First-principles data

trigonal AlZnPd4Zr2(10-10) slab (P-3m1), 7.4 Å thick film by DFT (LDA) → density of states within about 0.2 eV of the Fermi energy 0.612 states/eV per atom
tetragonal Ru2LaSb2(101) slab (I4/mmm), 4.1 Å thick film by PBEsol+DMFT → calculated bandgap 0.00 eV
orthorhombic NiPt2Fe5 (Pbam), neutral vacant Fe site (Va_Fe) (site 3 of 3), simulation box of 32 atoms by DFT (PBEsol) → density of states within about 0.4 eV of the Fermi energy 1.038 states/eV per atom, spin polarization near EF -28.11 %, total spin magnetic moment of the cell 56.22 Bohr magnetons, highest spin moment of any atom 2.840 Bohr magnetons
monoclinic AlAg2(100) slab (C2/c), 7.1 Å thick film by BEEF-vdW → density of states within about 0.2 eV of the Fermi energy 0.278 states/eV per atom
tetragonal PtRuCaSi2 (I-4m2), neutral Ca antisite on the Pt site (Ca_Pt), 25-atom supercell, referenced to the pure elements by mBEEF (remark: doubtful: it includes the strain energy of another functional's geometry) → defect formation energy 5.28 eV
monoclinic Si2CGe (Pm), neutral vacant Si site (Va_Si) (site 8 of 8), 32-atom supercell, referenced to the pure elements by AM05 (remark: doubtful: it includes the strain energy of another functional's geometry) → defect formation energy 1.23 eV
trigonal WNbTiN3 (P3m1), neutral Nb antisite on the W site (Nb_W), 24-atom supercell, referenced to the pure elements by DFT (PBEsol) → defect formation energy -1.79 eV
matlockite-type GdOCl, Br-on-Cl substitution (Br_Cl), 1/8 substitution by SOGGA (remark: doubtful: it includes the strain energy of another functional's geometry) → energy of substitution 0.47 eV
monoclinic Ag2Te2Se(010) slab (C2/m), 8.2 Å thick film by DFT (LDA) (remark: doubtful: it includes the strain energy of another functional's geometry) → E_surf 0.58 J m-2
tetragonal Nb5Se4 (I4/m), Pt-on-Nb substitution (Pt_Nb) (12-fold site), 20% Pt substitution by MS0 → density of states within about 0.4 eV of the Fermi energy 0.526 states/eV per atom
cubic InZr7 (Fm-3m), neutral interstitial Zr (Zr_i), In-rich case, periodic cell with 32 atoms by hybrid DFT (HSE06) (remark: doubtful: it includes the strain energy of another functional's geometry) → defect formation energy 3.29 eV
BaAg2Al2 (P4/nmm), (100) surface, 9.2 Å film by WC → work function Φ 2.90 eV
FeCo4Ge (C2/m), (110) surface, 12.6 Å film by DFT (PBEsol) → total magnetic moment per atom 1.31 μ_B/atom
orthorhombic Ca4TeSF4 (Cmmm) by mBEEF → hole effective mass mh* harmonically averaged over directions 0.738 m₀, alloy formation enthalpy from the I4/mmm parent compounds Ca2TeF2 and Ca2SF2 22.64 meV/atom
tetragonal Li2GeF6(101) slab (P42/mnm), 8.1 Å thick film by HISS → E_vac − E_CBM 1.43 eV
monoclinic PdZrGe(010) slab (P21/m), 3.9 Å thick film by r2SCAN+SOC → calculated bandgap 0.21 eV
triclinic Ti15Te10Br2 (P-1), widely separated impurity pair by hybrid DFT (HSE06) (remark: doubtful: it includes the strain energy of another functional's geometry) → binding energy Eb of the defect pair (negative for attraction) -0.051 eV
ScGeTe, (100) film, about 10 Å thick (on the ordered crystal's own axes), with S for the outermost Te by DFT (r2SCAN) → calculated bandgap 0.00 eV
Sc2TaNbGe2, (001) film, about 15 Å thick, with Hf for the outermost Sc by optB86b-vdW → work function Φ 3.30 eV
orthorhombic Cu2K3O4 (Cmcm) by DFT (PBEsol) → density of states within about 0.4 eV of the Fermi energy 0.307 states/eV per atom, spin polarization near EF 47.97 %, highest spin moment of any atom 0.361 Bohr magnetons
In3Ga2N5 (I-4m2), Ge substituting for Ga, 1 in 10 by DFT (r2SCAN) → lattice constant a 3.377 Å, unit-cell edge length c 24.24 Å, average distance from the dopant site to its 4 nearest neighbors 1.910 Å, atomic volume change ΔΩ/Ω0 0.259 %
hexagonal AuSrP(11-20) slab (P-6m2), 6.4 Å thick film by MS1 → E_vac − E_CBM 3.52 eV
Zn2BiSbN4 (Pmn21) by DFT (r2SCAN) → hole effective mass mh* harmonically averaged over directions 0.954 m₀
rhombohedral Ni3IrSc2 (R-3m), neutral vacant Sc site (Va_Sc), 24-atom supercell, referenced to the pure elements by DFT (r2SCAN) → defect formation energy 2.47 eV